Computed values

pre-reaction complex of the gas-phase ligand exchange NbBr$_5$ + SiH$_3$N(CH$_3$)$_2$ → Nb(N(CH$_3$)$_2$)Br$_4$ + SiH$_3$Br, spin multiplicity 1 by ωB97X-D3(BJ) => Si-Br bond distance (bond that forms during the reaction) 3.23 Å, bond order (Mayer) of the Si–Br bond formed on going from reactants to products 0.07
amorphous In-Ga-Zn-O (In:Ga:Zn = 10:1:1), In atom (bonded to 5 O; 3.89 Å from the defect) at an O vacancy holding one H (charge -1; as H on metal; the missing O was bonded to 3 In and 1 Zn; nearest metals In at 1.7 Å, In at 2.0 Å, In at 2.3 Å, In at 3.5 Å and In at 3.9 Å) by DFT (r2SCAN) (remark: not checked against measurements; a learned potential made the glass; it may ionize in a larger cell; metals trap two of the electrons, and in HSE06 such forms are almost never as stable as charge +1; without the cell's charged background, about 0.2 eV higher per unit of positive charge; with the core hole its sign may differ) => initial-state indium 1s core-electron binding energy minus its mean value in the film without defects -0.22 eV, In 1s binding energy shift in the initial-state approximation, relative to the same atom without the defect 0.14 eV
dissociation of adsorbed CH$_2$CCHC into CHCCHC* and H* on Al-terminated θ-CuAl$_2$(001) by r²SCAN+rVV10//rev-vdW-DF2 (remark: the same calculation in rev-vdW-DF2 missed its lab check; the surface itself rearranges) => activation energy from the adsorbed reactant 1.64 eV
Li$_2$BaSi (lithium barium silicide) (#59), r2SCAN-optimized geometry with lattice parameters a < c < b by r²SCAN + Boltzmann transport with a constant mean free path (remark: not checked against measurements; its Fermi surface is small, so slight doping could change this greatly) => [ρ(B) − ρ(0)]/ρ(0) (orbital, B ⊥ J, mean of three axes, Bλ = 100 T nm) 2.0 %, [ρ(B) − ρ(0)]/ρ(0) (orbital, B ⊥ J, mean of three axes, Bλ = 1000 T nm) 93 %, ordinary (orbital) longitudinal magnetoresistance averaged over three axes at a field–mean-free-path product of 100 T nm 0.27 %, ordinary (orbital) longitudinal magnetoresistance averaged over three axes at a field–mean-free-path product of 1000 T nm 2.1 %
In(EtCp) adsorbed on bare Cu(111), associative (non-dissociative) adsorption at 1.14 nm⁻² by r²SCAN+rVV10 => d$_{min}$(In_ads-Cu_surf) 2.61 Å, largest change in d(In–C) from the free to the adsorbed molecule -0.205 Å, largest adsorption-induced change in C-C bond length 0.019 Å, largest change in d(C–H) from the free to the adsorbed molecule 0.010 Å
melt-quenched amorphous InGaZnO$_4$ (quench rate 270 K/ps), O atom (bonded to 1 In, 1 Ga and 1 Zn; 3.40 Å from the defect) at an O vacancy holding two H (charge +2; as one H on metal and a hydroxyl; the missing O was bonded to 2 In and 1 Ga; nearest metals Ga at 1.8 Å, In at 2.4 Å, Zn at 2.9 Å, In at 3.0 Å and In at 3.7 Å) by HSE06 on r²SCAN geometries (remark: such values missed their lab check; a learned potential made the glass; the sign means little, as η is near 1) => ¹⁷O C_Q 4.16 MHz
gas-phase dissociative electron attachment e⁻ + TiCpBr2 → TiCpBr⁻ + Br by ωB97M-V//ωB97X-D3(BJ) (remark: not checked against measurements; a ground state's spin is unsure) => thermochemical threshold at 0 K 3.04 eV
clean Si(001)-2×1, with one Ge atom just under the site, reaction GeH4(g) → GeH3* + H* (dissociative adsorption) at the two atoms of one dimer (bare Si and bare Si), 2.36 nm² cell by rev-vdW-DF2//r²SCAN+rVV10 (remark: r2SCAN+rVV10 missed its lab check on barriers) => activation energy from the adsorbed state 0.35 eV, transition-state energy relative to the separated reactants -0.07 eV, activation energy for the back reaction 2.11 eV
gas-phase reaction MoO(NMe2)4 → Mo(O)H(NMe2)3 + MeN=CH2 by CCSD(T)//PBE0-D3(BJ) (remark: not checked against measurements) => ΔH_298K for the reaction 110.1 kJ/mol
TaN (P-6m2), WC-type structure, under a constant hydrostatic tension of 2 GPa, in tension along [2-1-10], other stresses relaxed, stress and strain counted from the hydrostatic state by DFT (r2SCAN) => transverse strain along [0001] at 15% tensile strain -1.4 %, transverse strain along [0001] at 17.5% tensile strain -1.6 %, transverse strain along [0001] at 20% tensile strain -1.8 %, transverse strain along [0001] at 22.5% tensile strain -2.0 %, transverse strain along [0001] at 25% tensile strain -2.2 %, transverse strain along [0001] at 27.5% tensile strain -2.4 %
Mo(N(CH3)2)4 adsorbed on Si-terminated tetragonal MoSi2(112) precovered with 3.6 N(CH3)2 per nm², 1.65 nm² surface supercell by optB88-vdW//rev-vdW-DF2 (remark: the same calculation in rev-vdW-DF2 missed its lab check on clean surfaces; an adsorbed state may be short-lived; it binds differently on the clean surface) => shift in adsorption energy vs. the clean surface (positive if weaker) 0.87 eV
the aqueous cleavage of the Si-O bond of Si(CH3)(OH)2-OSi(OH)3 (a cluster model of a low-k organosilicate) by HF, 3 further explicit waters, etchant at 1 mol/L, associative path by r²SCAN-D4/SMD//B3LYP-D4 (remark: this method missed its lab check) => ΔG of the reactant complex vs. separated reactants (25 °C) 4.7 kJ/mol, activation free energy from the separated reactants to the first transition state (Si–F bond formation) at 25 °C 64.4 kJ/mol, free energy ΔG of the reaction intermediate referenced to infinitely separated reactants (adduct, 25 °C) 45.7 kJ/mol, ΔG(separated reactants → TS2) for Si–O bond cleavage with transfer of hydrogen at 25 °C 46.3 kJ/mol, free energy of the product complex with respect to the isolated reactants at 25 °C 1.0 kJ/mol
α-cristobalite SiO$_2$(101) surface with 4.9 single silanols/nm², etch step (*O)3SiF + CH3F(g) → (*O)2SiF2 + *OCH3 (CH3F breaking the Si-O back bond), 1.63 nm² supercell by HSE06-D3(BJ)//r²SCAN+rVV10 with a CCSD(T) cluster correction (remark: r2SCAN+rVV10 missed its lab check on barriers) => activation energy from the adsorbed state 3.10 eV, transition-state energy relative to the separated reactants 2.69 eV, energy barrier for the reverse reaction 2.47 eV
gas-phase dissociative electron attachment e⁻ + Si(nPr)F2 → Si(nPr)F + F⁻ by r²SCAN-D4//ωB97X-D3(BJ) (remark: not checked against measurements) => thermochemical threshold at 0 K 2.19 eV
HfNCl$_3$(ads) → HfNCl$_2$(ads) + Cl(ads) on HfN(100) with mixed Hf/N termination by rev-vdW-DF2 (remark: this method missed its lab check; the program warned about an electronic state) => activation energy from the adsorbed reactant 0.62 eV
the gas-phase protolysis IrF6 + HCOOH → Ir(HCOO)F5 + HF by PBE0-D3(BJ)//ωB97X-D3(BJ) (remark: the same calculation in ωB97M-V missed its lab check on transition metals' reaction enthalpies; strong spin-orbit coupling is left out) => 298 K reaction enthalpy 40.1 kJ/mol
gaseous AlMe2Et, name: ethyldimethylaluminium by PBE0-D3(BJ)//ωB97X-D3(BJ) => IE_v 9.00 eV, ionization energy (adiabatic) 8.17 eV
4H-SiC(0001), with one OH on each top Si atom, C atom (bonded to 3 H and Al; one of 2 alike) of intact adsorbed AlMe2Cl, coverage 1.02 per nm² by r²SCAN+rVV10 (remark: an idealized termination) => C-H bond length (min) 1.09 Å, maximum bond distance r$_{max}$(C–H) 1.10 Å, bond distance R(C–Al) 1.95 Å, height above the topmost non-hydrogen atom of the adsorbate-free surface 2.7 Å
beryllium–hafnium neutral-atom pair in isolation, lowest-lying state found, unrestricted orbitals by scalar-relativistic ωB97M-V (remark: unlike r2SCAN's) => net number of unpaired electrons at 0.25 Å 2
reaction Pt(acac)* → Pt(CH3C(O)CHC(CH2)O)* + H* on Si-terminated PtSi(011) (axes b < a < c), acac: acetylacetonate by optB88-vdW//rev-vdW-DF2 (remark: the same calculation in rev-vdW-DF2 missed its lab check; the barrier may be too low, as DFT didn't follow the whole path) => activation energy from the adsorbed reactant 1.13 eV
tetragonal Hf$_{0.5}$Zr$_{0.5}$O$_2$ in P42/nmc with P at 12.5% of the cation sites and cation vacancies at 3.12% of the cation sites for charge neutrality, fully relaxed, single Zr$_{14}$Hf$_{13}$P$_4$O$_{64}$ SQS by r²SCAN+rVV10 (remark: the tetragonal cell is distorted, and is tetragonal only on average) => effective coordination number (ECN) of O 2.6, mean bond length at O sites 1.969 Å
single Cu atom on free-standing monolayer 1H-MoSe$_2$ with a single Mo vacancy by rev-vdW-DF2 on r²SCAN+rVV10 geometries (remark: the same calculation in r2SCAN+rVV10 missed its lab check) => maximum binding energy over all sites, relative to the free atom (positive = bound) 4.52 eV, E$_{TS}$ (through-sheet penetration, free atom = 0) -4.45 eV, energy at the most stable site relative to an adatom on the pristine sheet -3.30 eV, transition-state energy for passing through the sheet, relative to an adatom on the pristine sheet -3.22 eV
Al solute at the bcc Mo Σ3 (110) twist boundary, occupying Mo lattice sites, 1.19 solutes per nm² by PBEsol + Landauer transport (remark: the same calculation in r2SCAN missed its lab check on pure metals' clean boundaries; the solute hardly binds there; the solute's site lies off the boundary plane; may not be converged) => solute contribution to the specific grain boundary resistance 0.112 fΩ m², AR 0.853 fΩ m², mean reflection coefficient for electrons 50.5 %, Landauer conductance per unit area 0.5922 ×10¹⁵ S/m²
amorphous Al$_2$O$_3$ surface with an OH density of 7.2 nm⁻², reaction O-H* + MoCl5 → O-MoCl4* + HCl at a full inhibitor layer of butanoic acid (bound by nPrCOOH + OH* → C4H7O2* + H2O; 4.5 per nm²), less one molecule per cell,, 1.11 nm² surface unit cell by rev-vdW-DF2//r²SCAN+rVV10 (remark: not checked against measurements; an unconfirmed saddle; one patch of a glass that a learned potential made; the reference layer relaxed to a lower form; the slab has a lower form) => transition-state energy relative to the separated reactants 0.73 eV, activation barrier from the adsorbed state 1.93 eV, inhibitor-induced shift in transition-state energy (inhibited minus uninhibited surface, each at its best site) 1.75 eV